First-principles data

* LaAs3S6 (space group P21/m): hybrid DFT (HSE06) calculated bandgap energy 1.39 eV
* Ho2EuS4 (space group Pnma): hybrid DFT (HSE06) (remark: 4f levels left out) calculated bandgap energy 1.65 eV